At the rev-vdW-DF2 level, the reaction CH3CHCH2* → CH2CHCH2* + H* on Ni-terminated δ-Ni2Si(100) (axes b < a < c) precovered with 13.4 Si per nm² (supercell area of 1.05 nm²) (remark: not checked against measurements; the surface itself rearranges) shows a reaction energy for separately adsorbed reactants and products of -0.05 eV.
According to DFT (LDA), bilayer MoSSe along the AbA BcB → AbA CaC sliding path (bottom layer Se-Mo-S, top layer S-Mo-Se, read upward) (compressed along the stacking direction at 8 GPa, stacking written bottom first, anions in caps) (remark: the same calculation in r2SCAN+rVV10 missed its lab check) has a FK-model width of a shear domain boundary of 1.88 nm.
According to HISS, a near-interface oxygen vacancy in the a-Al2O3/SnO(001) stack (z = 2.6 Å into a-Al2O3 (z = 0 at interface 2), bonding neighbors: 3 Al) (remark: one site in one model; a lower structure may be missing; the same calculation in HSE06 missed its lab check) has an effective electron correlation energy, U_eff, of the defect in charge state +1 of -0.68 eV.
At the LAK with a full core hole on r2SCAN geometries level, an O atom (neighbours In at 2.17 Å (which has 5 O), In at 2.21 Å (6 O), In at 2.21 Å (5 O), In at 2.23 Å (6 O)) in amorphous indium gallium zinc oxide with an atomic ratio of In:Ga:Zn = 2:3:1 (non-defective cell, melt-quench realization 7, spectrum broadened by 1 eV, photon energies calibrated using the experimental ZnO peak) (remark: such values missed their lab check; a learned potential made the glass) shows an oxygen K-edge XAS onset (0.25 Mb cross-section threshold) of 531.40 eV, a centroid energy of the O K-edge absorption spectrum between 528 and 548 eV of 538.57 eV, a position of the 1st of 3 absorption peaks at the O K edge of 532.5 eV, an O K-edge absorption peak energy (2nd of 3 peaks) of 535.4 eV and an oxygen K-edge NEXAFS peak position (3rd peak out of 3) of 540.1 eV.
According to r2SCAN+rVV10, the band of the antisymmetric Si-O stretch of O bonded to two Si (one mode per cell) at the reacting site after the step O-H* + SiMe3(NMe2) → O-SiMe3* + HNMe2 on α-quartz SiO2(0001) with 9.7 geminal silanols per nm² (1.4 nm² cell) (remark: not checked against measurements; the product may have lower forms) has an out-of-plane IR intensity per cell of 220 km/mol.
At the DFT (LDA) level, HfO2:(Y,H) in the polar Pca2₁ phase, 3.12% cation-site Y and 1.56% anion-site H (stress-free boundary conditions, one quasirandom Hf31YO63H simulation cell, whole-cell polarization switching that swaps polar and spacer layers) (remark: not checked against measurements) shows a ΔE between final and initial polarization states, E_final − E_initial, with dopants kept on their original sites of 11.4 meV per formula unit and a c-axis spontaneous polarization, half the polarization change on switching of 55.4 μC/cm2.
At the TASK level, interstitial O near the interface of HfO2 on Si(001) (0.9 Å into the amorphous HfO2 from interface 2, the lower (001) face of Si against HfO2, bonded to 1 Hf + 1 Si at charge 0, bonded to 1 Hf + 1 Si at charge -2) (remark: one site in one model; one charge is only metastable; its rebonding leaves an atom further out short of a bond; the same calculation in HSE06 missed its lab check) shows a -1/-2 CTL with respect to the VBM of Si of -0.41 eV.
According to LAK with a full core hole on r2SCAN geometries, an O atom (neighbours Ga at 1.82 Å (which has 4 O), Ga at 1.83 Å (4 O), In at 2.10 Å (5 O)) in InGaZnO4 (amorphous, low density, 5.53 g/cm³) (non-defective cell, melt-quench realization 8, spectrum broadened by 1 eV, photon energies calibrated using the experimental ZnO peak) (remark: not checked against measurements; a learned potential made the glass) has an absolute height of the 1st of 2 peaks in the oxygen K-edge absorption spectrum of 0.73 Mb and a X-ray absorption cross-section σ at the 2nd of 2 O K-edge peaks of 1.19 Mb.
At the r2SCAN+rVV10 level, one Ar atom in hydrogenated silicon-rich silicon nitride (SRN, a-SiN:H, H atomic fraction 13%) represented by Si52N56H16 (at rest in the deepest energy well of a single cell, centered 2.57 Å from the closest atom of the undisturbed matrix, with a closest contact of 2.66 Å between Ar and H) (remark: the glass is a bond-switching model) shows a harmonic vibrational frequency of the guest's highest mode with the glass atoms frozen of 120 cm⁻¹, a 2nd highest harmonic frequency of the guest (host atoms fixed) of 80 cm⁻¹ and a 3rd highest harmonic frequency from the guest-only partial Hessian of 70 cm⁻¹.
At the r2SCAN on r2SCAN+rVV10 geometries level, a C atom (bonded to H and 2 C, and to Pt of the surface; one of 3 alike) of intact adsorbed pyridine on uncovered (111) face of platinum (surface coverage 0.94 nm⁻²) shows a Q_Bader of C (ground state) of -0.08 e, a Bader charge of C with the core hole (hole charge included) of -1.16 e, a screening electrons gained by the adsorbate with the core hole (Bader count, which overstates charge transfer) of 0.86 and a range (max − min) of C 1s shifts over like atoms in the initial-state approximation of 0.10 eV.
At the ωB97M-V//ωB97X-D3(BJ) level, the gas-phase dissociation Co(iPr-amd)2⁻ → Co(iPr-amd) + iPr-amd⁻ (iPr-amd: N,N'-diisopropylacetamidinato) (remark: not checked against measurements; the double hybrid and the other functionals disagree; the ion is at best metastable) shows a fragmentation energy at 0 K of 2.23 eV.
At the LAK on r2SCAN geometries level, AlSb (F-43m) with Be on 3.12% of the Al sites (5.4×10²⁰ cm⁻³) (periodic array of neutral dopants, at the undoped r2SCAN+rVV10 lattice, no spin-orbit coupling) (remark: the same calculation in HSE06 missed its lab check) shows an optical effective mass of holes m*_opt of 0.421 m_e and an unscreened Drude plasma energy of 1.32 eV.